First-principles data

We ran r²SCAN+rVV10 on tetragonal La10S19 (P4_2/n) and found that its density is 4.89 g/cm³, its energy above competing phases is 0 meV/atom and its cohesive energy is 5.72 eV/atom.